Computed values

With DFT (PBEsol), we obtain for InGa$_{2}$AlAs$_{4}$ (No. 160) (with the lattice vectors of InGa$_{2}$AlP$_{4}$) (remark: doubtful) a static dielectric constant ε$_{0}$ of 13.2.
With r²SCAN+D3(BJ), we obtain for KLi$_{2}$SbSe$_{2}$S$_{2}$ (No. 42) a static dielectric constant ε$_{0}$ of 7.7.
With DFT (PBEsol), we obtain for CaAgPO$_{4}$ (No. 82) a static dielectric constant ε$_{0}$ of 7.0.
With DFT (r2SCAN), we obtain for K2NiF4-type calcium orthosilicate ((100)-plane biaxial strain: +2%) a static dielectric constant ε$_{0}$ of 16.8.